| Crystal | Space group | Case | Functional | Remark | Result | measured |
|---|---|---|---|---|---|---|
| Ru-Co compound RuCo5 | P-3m1, No. 164 | -3.6% isotropic strain within the (0001) plane | PBE | - | density of states within about 0.4 eV of the Fermi level 1.044 states/eV per atom; spin polarisation near the Fermi level -39.40 %; largest spin moment on one atom 1.620 μB; energy relative to the unstrained cell 47.33 meV/atom; mean in-plane stress, positive in tension -19.41 GPa | - |
| V2PBr | Amm2, No. 38 | at 10 GPa | PBE | doubtful | density of states within about 0.4 eV of the Fermi level 0.994 states/eV per atom; largest spin moment on one atom 0.497 μB | - |
| hafnium tungsten titanium oxide HfWTi2O8 | Pmm2, No. 25 | +0.75% isotropic strain within the (001) plane | r2SCAN | - | density of states within about 0.4 eV of the Fermi level 0.139 states/eV per atom | - |
| Sn4S7Te | P3m1, No. 156 | - | vdW-DF-C09 | - | density of states within about 0.4 eV of the Fermi level 0.146 states/eV per atom | - |
| lanthanum thorium ruthenium boride LaThRu6B4 | P6/mmm, No. 191 | -1% isotropic strain within the (10-10) plane | PBEsol | - | density of states within about 0.4 eV of the Fermi level 0.693 states/eV per atom; energy relative to the unstrained cell 3.387 meV/atom; mean in-plane stress, positive in tension -4.148 GPa | - |
| NbAl5 | P6322 | +0.8% uniaxial strain along [0001] | PBE | doubtful: the average over energy may be far from the value at the Fermi level itself, and can even change the other way | density of states within about 0.4 eV of the Fermi level 0.508 states/eV per atom | - |
| calcium copper titanium oxide | Im-3, No. 204 | - | PBEsol | - | density of states within about 0.4 eV of the Fermi level 0.167 states/eV per atom; spin polarisation near the Fermi level 2.45 %; largest spin moment on one atom 0.536 μB | ordered moment = 1 μB (perovskite-like, powder, for Cu, neutron diffraction) |
| Cu2FeSnSe4 | Fmm2 | -2.4% biaxial strain in the (100) plane | PBEsol | - | density of states within about 0.4 eV of the Fermi level 0.421 states/eV per atom; largest spin moment on one atom 3.007 μB | - |
| niobium tungsten ruthenium oxide NbWRu2O8 | P2/m, No. 10 | - | PBEsol | - | density of states within about 0.4 eV of the Fermi level 0.582 states/eV per atom | - |
| cobalt digermanide | Cmce, No. 64 | - | LDA | - | density of states within about 0.4 eV of the Fermi level 0.420 states/eV per atom | - |
| Ti4GeSi7 | C2, No. 5 | under +1.2% shear between [001] and [010] | PBE | - | density of states within about 0.4 eV of the Fermi level 0.369 states/eV per atom; energy relative to the unstrained cell 0.415 meV/atom; shear stress 0.805 GPa | - |
| zirconium tungsten germanide ZrWGe4 | P2, No. 3 | +1.5% (001) biaxial strain, out-of-plane dimension fixed | PBE | - | density of states within about 0.4 eV of the Fermi level 0.373 states/eV per atom; energy relative to the unstrained cell 7.865 meV/atom; mean in-plane stress, positive in tension 4.987 GPa | - |
| μ-Co7Mo6 | - | - | PBEsol | - | density of states within about 0.4 eV of the Fermi level 1.177 states/eV per atom; spin polarisation near the Fermi level -4.88 %; largest spin moment on one atom 0.942 μB | - |
| Au2O3I | R-3m, No. 166 | - | WC | doubtful | density of states within about 0.4 eV of the Fermi level 0.734 states/eV per atom | - |
| zirconium titanium niobium silicide ZrTi2NbSi8 | Amm2, No. 38 | - | r2SCAN | - | density of states within about 0.4 eV of the Fermi level 0.310 states/eV per atom | - |
| Cd6SSe3Te2 | P3m1, No. 156 | - | PBE | - | density of states within about 0.4 eV of the Fermi level 0.189 states/eV per atom | - |
| Ta-Mo-Co compound Ta3Mo3Co7 | R3m, No. 160 | - | PBEsol | - | density of states within about 0.4 eV of the Fermi level 1.093 states/eV per atom | - |
| Zr2HfSiSe8 | R3m, No. 160 | at 4 GPa | PBE | - | density of states within about 0.4 eV of the Fermi level 0.413 states/eV per atom | - |
| copper nickel oxide CuNi2O4 | Fd-3m, No. 227 | - | PBEsol | doubtful | density of states within about 0.4 eV of the Fermi level 0.562 states/eV per atom; spin polarisation near the Fermi level 33.89 % | - |
| Ti8Si7Ge | P2/m | - | AM05 | - | density of states within about 0.4 eV of the Fermi level 0.617 states/eV per atom | - |
| chromium titanium niobium nitride CrTiNbN3 | P-3m1, No. 164 | ε_[0001] = +3.6%, uniaxial | WC | - | density of states within about 0.4 eV of the Fermi level 0.497 states/eV per atom; spin polarisation near the Fermi level 10.81 %; largest spin moment on one atom 2.133 μB | - |
| titanium niobium oxide TiNb3O8 | P2/m, No. 10 | at the lattice parameters of TiV3O8 | PBEsol | - | density of states within about 0.4 eV of the Fermi level 0.417 states/eV per atom | - |
| tantalum niobium nitride TaNbN2 | P-6m2, No. 187 | - | PBEsol | - | density of states within about 0.4 eV of the Fermi level 0.096 states/eV per atom; energy relative to the Pmm2 order 0.946 meV/atom | - |
| Ba2Sr2Sn3Si5 | Cm | -3% biaxial strain in the (001) plane | r2SCAN | - | density of states within about 0.4 eV of the Fermi level 0.177 states/eV per atom; mean in-plane stress, positive in tension -3.152 GPa | - |